DFT results

ordered WGe₀.₂₅Si₁.₇₅ [Pmm2, no. 25] by LDA → formation energy from the elements -0.38 eV atom⁻¹